- B at the (10-13)[1-210] symmetric tilt grain boundary in hcp Ru, interstitial, 1.5 solute atoms per nm²: r²SCAN shortest B–Ru interatomic distance 2.11 Å, q$_{Bader}$(B solute) -0.16 e, increase in normal expansion over the pure, solute-free grain boundary 0.04 Å
- one Ru atom on free-standing monolayer 1T-PtSe2 with one Pt vacancy: RPBE on r2SCAN+rVV10 geometries (remark: the same calculation in r2SCAN+rVV10 missed its lab check; a much deeper state that heals the lattice may be missing; a lower state that displaces an atom of the sheet isn't counted) E$_{ads}$ at the most favorable site, referenced to the isolated atom, positive for binding 5.55 eV, energy of the most strongly bound site measured from the adatom state on the pristine sheet -2.96 eV
- beta-Ga$_2$O$_3$, H–vacancy complex (H$_{\mathrm{i}}$–V$_{\mathrm{O}}$), O site with 3 Ga ligands, mean bond length 1.91 Å, net spin moment 0 μB when the charge is +3 and 1 μB when it is +2, metastable geometry at charge +3: HISS (remark: it has rearranged away from the named sites; one charge is never the lowest (negative U); the pair isn't bound at some charges; one vibration describes it poorly; such values missed their lab check) S (q = +3, from the q = +2 geometry) 64, accepting-mode phonon energy ħΩ for charge state +3, along the +3/+2 configuration coordinate 29 meV, accepting-mode phonon energy ħΩ for charge state +2, along the +3/+2 configuration coordinate 33 meV
- dissociation of adsorbed HCOOH into adsorbed HCOO and H on F-precovered Mo(110) (7.1 F atoms per nm²), A = 1.12 nm²: r2SCAN+rVV10//rev-vdW-DF2 (remark: the same calculation in rev-vdW-DF2 missed its lab check on clean surfaces' barriers; the layer rearranges into a higher form than its reference, and a lower one may exist; any barrier to entering the layer is left out; further bonds break past the saddle) transition-state level on the energy profile, with the gas-phase reactant as zero -1.21 eV
- an isolated pair of neutral Ti and Te atoms, lowest electronic state found, classical scattering by the repulsive part of the potential, by centre-of-mass energy: scalar-relativistic Hartree-Fock (remark: not checked against measurements) elastic momentum-transfer cross section Q$_m$ at 100 eV 4.90 Å², elastic momentum-transfer cross section Q$_m$ at 300 eV 2.93 Å², elastic momentum-transfer cross section Q$_m$ at 1000 eV 1.48 Å², elastic momentum-transfer cross section Q$_m$ at 3000 eV 0.752 Å²
- non-crystalline SiC hydrogenated to 42 at.% H (cell formula Si$_{40}$C$_{44}$H$_{60}$), reaction Si-H + HCl → Si-Cl + H2 of one molecule with one Si-H bond, one typical 1.51 Å Si–H bond, bonded neighbours: 1 H and 3 C for the target Si, 1 Si for the outgoing H: PBE0-D3(BJ) on r2SCAN+rVV10 geometries (remark: not checked against measurements; the glass is a bond-switching model) pre-reactive complex energy relative to the separated reactants (free molecule and empty glass) 0.03 eV
- HfZrO$_4$ (Pc), H–F complex (H$_{\mathrm{i}}$–F$_{\mathrm{O}}$), polar orthorhombic phase, Hf and Zr in alternate (001) planes, charge +1, spin 1/2, on the O site with 1 Hf and 2 Zr at a mean 2.11 Å, about C1 symmetry, nucleus: Zr with 7 O at 2.07 to 2.21 Å, 3.34 Å from the atom with the most spin: DD-PBE0 on HSE06 geometries (remark: hardly checked against measurements for such a metal; this charge is never the stable one; much of the isotropic part may be the PAW potential's error; the isotropic part is numerically unsure by about 3 MHz; the orbital term is left out, and may be large; the isotropic part lacks core polarization) isotropic component of the ⁹¹Zr hyperfine tensor 17.7 MHz
- quartz (SiO$_2$) (P3$_2$21), Se substituting for O (Se$_{\mathrm{O}}$), charge +1, spin 1/2, about C1 symmetry, nucleus: O with 2 Si at 1.62 to 1.63 Å, 3.25 Å from the atom with the most spin: r2SCAN on HSE06 geometries (remark: in a test radical the isotropic part was over 25% off the all-electron value) isotropic ¹⁷O hyperfine constant A$_{iso}$ -12.1 MHz, anisotropic ¹⁷O hyperfine coupling constant b (A∥ = a + 2b) -3.38 MHz
- an isolated pair of neutral Ni and Ga atoms, lowest electronic state found, relative to the separate atoms: scalar-relativistic PBE0 (remark: not checked against measurements) interatomic potential energy U(r) at r = 0.6 Å 733.2 eV, interatomic potential energy U(r) at r = 0.7 Å 432.6 eV, interatomic potential energy U(r) at r = 0.8 Å 258.2 eV, interatomic potential energy U(r) at r = 0.9 Å 155.2 eV, interatomic potential energy U(r) at r = 1 Å 94.68 eV, interatomic potential energy U(r) at r = 1.1 Å 57.46 eV
- Co(0001) slab with H adatoms in threefold fcc sites at full monolayer coverage, surface Co atom (bonded to 12 Co; 2.0 Å below the surface's top heavy atom; one of 16 alike): r2SCAN on r2SCAN+rVV10 geometries ground-state partial charge on Co from Bader analysis 0.03 e, Bader charge on core-ionised Co, counting the hole's positive charge -0.09 e, site-resolved Co spin moment in the electronic ground state 1.88 Bohr magnetons, local spin moment of Co in the presence of the core hole 0.46 Bohr magnetons
- the reaction Si2H6* → SiH3SiH2* + H* on Si-terminated tetragonal MoSi2(112) precovered with 12.1 O per nm², 1.24 nm² cell: optB88-vdW//rev-vdW-DF2 (remark: the same calculation in rev-vdW-DF2 missed its lab check on clean surfaces' barriers; the layer has a lower arrangement that the search missed; the surface itself rearranges; may include a further rebuilding of the surface) transition-state level on the energy profile, with the gas-phase reactant as zero 0.52 eV
- polar orthorhombic (Pca21) HfO2 with Ti on 6.25% of the cation sites, (111) film at -3% biaxial strain, one quasi-random Hf30Ti2O64 cell, single domain, axis 1 the long one and 3 along the polarization as counted from fluorite: LDA (remark: not checked against measurements) second-order elastic constant C11 492 GPa, second-order elastic constant C22 436 GPa, second-order elastic constant C33 391 GPa, second-order elastic constant C23 151 GPa, second-order elastic constant C13 164 GPa, second-order elastic constant C12 217 GPa
- pristine W(110) surface, etch step NF3(g) → F (on 1 W) + NF2 (on 1 W) (NF3 breaking its N-F bond), cell area 1.13 nm²: rev-vdW-DF2//r2SCAN+rVV10 (remark: not checked against measurements) activation energy E$_a$, referenced to the adsorbed state -0.02 eV, transition-state energy relative to the separated reactants -0.40 eV, reverse activation energy 3.52 eV, overall activation barrier (maximum energy increase from any state to a subsequent one) 0.00 eV
- H-passivated diamond(111) with a single H on each top-layer C, band of the torsion of CH3 bonded to Si (2 modes per cell) at the reacting site after the step C-H* + SiMe3(NMe2) → C-SiMe3* + HNMe2, simulation cell of 0.9 nm²: rev-vdW-DF2 (remark: the product may have lower forms; less sure, as it couples to atoms that were held) mean harmonic wavenumber weighted by IR intensity 324 1/cm
- ZrO$_2$ in the tetragonal P42/nmc structure with Y replacing 18.8% of the cations, charge-balanced by vacancies on 4.69% of the O sites, stress-free, Zr$_{26}$Y$_6$O$_{61}$ SQS supercell, one configuration: HSE (remark: not checked against measurements; the tetragonal cell is distorted, and is tetragonal only on average; nearer to cubic than to tetragonal) minimum pseudocubic lattice parameter 5.139 Å, pseudocubic lattice parameter b$_{pc}$, with a$_{pc}$ ≤ b$_{pc}$ ≤ c$_{pc}$ 5.141 Å, longest pseudocubic axis 5.145 Å
- β-Si$_3$N$_4$(10-10) after N → 3 Cl substitution at 1.5 sites/nm² on the clean surface, reaction N(surface) + 3/2 Cl2(g) → 3 Cl(surface) + 1/2 N2(g), cell area 1.32 nm²: RPBE//r2SCAN+rVV10 (remark: not checked against measurements; a rebuilt layer, which a real surface needn't reach) ΔE$_r$ averaged over coverage from 0 to this value -6.57 eV
- an adatom of Br on free-standing monolayer h-BN: HSE (remark: the conduction band edge is a weakly bound state; such values missed their lab check) (+/0) level's depth below the conduction band minimum 6.03 eV, (0/-) level's depth below the conduction band minimum 3.09 eV
- gaseous W(CO)2, name: dicarbonyltungsten: B2GP-PLYP-D3(BJ)//ωB97X-D3(BJ) (remark: not checked against measurements) vertical ionization potential 7.72 eV, VEA 1.55 eV, AEA 1.63 eV, vertical detachment energy (VDE) of the anion 1.63 eV
- appearance of Bi⁺ from gas-phase BiS under electron impact (co-products: S + 2 e⁻): CCSD(T)//ωB97X-D3(BJ) (remark: not checked against measurements; an atom's spin-orbit lowering may be too small) 0 K thermochemical limit for the reaction 10.47 eV
- SiH$_2$I$_2$ on hydroxylated anatase TiO$_2$(001) with 4.7 terminal OH per nm², associative (non-dissociative) adsorption at 0.78 nm⁻²: r2SCAN+rVV10 (remark: not checked against measurements; the real surface's reconstruction is left out; at best metastable, as a reacted form is lower in r2SCAN+rVV10) adsorption energy E$_{ads}$ (negative = exothermic) -0.57 eV
- 2H-WS$_2$:As (P63/mmc, [As] = 7.7×10²⁰ cm⁻³, 2.08% of S sites), neutral dopants periodically arranged in the layered bulk, cell fixed to the undoped r2SCAN+rVV10 one, spin-orbit interaction omitted: HSE06 on r2SCAN+rVV10 geometries (remark: not checked against measurements) hole Fermi energy measured down from the top of the valence band 0.452 eV, Fermi level position below the conduction band minimum 1.932 eV
- the Σ3 (552)/(112)[1-10] asymmetric tilt grain boundary in CsCl-type RhAl: GGA-PBEsol (remark: not checked against measurements) σ$_{GB}$ (grain boundary energy) 1.602 J/m²
- gas-phase reaction Co(CO)3(NO) → Co(CO)2(NO) + CO: rev-vdW-DF2//PBE0-D3(BJ) (remark: the same calculation in ωB97M-V missed its lab check) reaction enthalpy at 298 K 170.8 kJ mol⁻¹
- (2×1)-reconstructed Si(100) surface with each dimer atom capped by one H, surface Si atom (bonded to H and 2 Si, and to F of the adsorbate; 0.1 Å above the adsorbate-free surface's top heavy atom; one of 2 alike) beside reacted XeF2 (split into Xe (with no bond to the surface) and 2 × F (on Si)), θ = 0.85 nm⁻²: r2SCAN on r2SCAN+rVV10 geometries (remark: other products may be lower) ground-state partial charge on Si from Bader analysis 1.36 e, Bader charge on core-ionised Si, counting the hole's positive charge 0.46 e, max–min spread in initial-state Si 2p3/2 chemical shifts among like atoms 0.08 eV
- the gas-phase dissociative electron attachment e⁻ + MoF(NH2) → Mo(NH2) + F⁻: ωB97M-V//ωB97X-D3(BJ) (remark: not checked against measurements; a structure keeps a stray imaginary mode) 0 K thermochemical limit for the reaction 2.25 eV
- (0001) surface of 4H-SiC with every top-layer Si atom terminated by a single OH, C atom (in C8H26N4Zr; bonded to 3 H and N; one of 8 alike) of reacted Zr(NMe2)4 (turned into C8H26N4Zr (with H2 from the slab, on O)), θ = 1.02 nm⁻²: HSE06 ΔSCF on r2SCAN+rVV10 geometries (remark: its lab check passed, but had no case like this; an idealized termination; other products may be lower) C 1s XPS binding energy referred to the vacuum level of the surface before adsorption and calibrated to a single measured peak 290.41 eV, C 1s CLS relative to the substrate component 2.56 eV
- amorphous InGaZnO$_4$ cooled from the melt at 270 K/ps, O atom (bonded to 1 In, 2 Ga and 1 Zn; 2.79 Å from the defect) at interstitial H (charge -1; as a hydroxyl; nearest metals Ga at 2.4 Å, In at 2.5 Å, Zn at 2.6 Å, In at 2.7 Å and Zn at 2.7 Å): HSE06 on r2SCAN geometries (remark: such values missed their lab check; a learned potential made the glass; it may ionize in a larger cell; metals trap two of the electrons, and in HSE06 such forms are almost never as stable as charge +1; includes a lasting rearrangement of the glass) oxygen-17 quadrupolar coupling C_Q 2.58 MHz
- oxidation by aqueous peracetic acid (PAA) of the Ge–Ge bond in germanium modeled as a Ge(GeH$_3$)$_2$F–GeH$_3$ cluster, concerted oxidation with 3 additional explicit waters, etchant concentration 1 mol L⁻¹: ωB97M-V/SMD//B3LYP-D4 (remark: this method missed its lab check; probably too high, as this functional overestimates saddles with a long O-O bond; ωB97M-V's barriers for Ge and SiGe are far above those from measured etch rates) gas-phase electronic term ΔE‡_gas of the Gibbs energy of activation at 25 °C 129.3 kJ mol⁻¹, continuum solvation component of the Gibbs free energy barrier at 25 °C -56.7 kJ mol⁻¹, zero-point vibrational energy (ZPVE) contribution to the Gibbs energy of activation at 25 °C -0.9 kJ mol⁻¹, thermal enthalpy part of the Gibbs energy barrier at 25 °C 1.5 kJ mol⁻¹, entropic contribution (−TΔS‡) to the Gibbs free energy of activation at 25 °C 54.8 kJ mol⁻¹
- antipolar Pbca phase of ZrO$_2$ with Cd substituted on 9.38% of the cation sites and 4.69% of the O sites vacant for charge compensation, stress-free, Zr$_{29}$Cd$_3$O$_{61}$ SQS supercell, one configuration: LDA (remark: not checked against measurements) minimum pseudocubic lattice parameter 5.014 Å, pseudocubic lattice parameter b$_{pc}$, with a$_{pc}$ ≤ b$_{pc}$ ≤ c$_{pc}$ 5.079 Å, longest pseudocubic axis 5.164 Å
- H-loss channel forming NiCl⁻ in DEA to gaseous NiHCl: B2GP-PLYP-D3(BJ)//ωB97X-D3(BJ) (remark: not checked against measurements; a ground state's spin is unsure) 0 K thermochemical limit for the reaction 1.21 eV
- Co(EtCp) adsorbed on Si-terminated CoSi2(111): optB88-vdW//rev-vdW-DF2 (remark: the same calculation in rev-vdW-DF2 missed its lab check) formation energy w.r.t. Co(s) + CH$_4$(g) + H$_2$(g) 5.07 eV
- Na$_2$CdSn (P6$_3$/mmc), relaxed using the r2SCAN functional: r2SCAN + Boltzmann transport with a constant mean free path (remark: this method missed its lab check; its Fermi surface is small, so slight doping could change this greatly; the bands' parts of the mean Hall coefficient nearly cancel, so unequal scattering could change even its sign; so anisotropic that a polycrystal's value can lie far from the mean) apparent carrier concentration from the magnitude of the mean Hall coefficient at 295 K 0.0724 ×10²² cm⁻³, μ$_{Hall}$/ℓ (T = 295 K, MFP ℓ in nm) 3.38 cm² V⁻¹ s⁻¹